Calculated properties

Au3Ag2BiIn2 (Fmmm, #69)
functional: DFT (PBEsol)
remark: doubtful: the cell and its end members may not have kept one structure
mixing energy relative to Au3Ag3In2 and Au3Bi3In2 in the Pmmm structure: 34.08 meV atom⁻¹

Au6AgBi5In4 (Fmmm, #69)
functional: PET-OMat-S (machine-learned potential)
remark: doubtful: the cell and its end members may not have kept one structure
mixing energy relative to Au3Ag3In2 and Au3Bi3In2 in the Pmmm structure: 23.54 meV atom⁻¹